MoO8V2 (No. 7); r2SCAN+rVV10; net spin moment: 0.00 Bohr magnetons per atom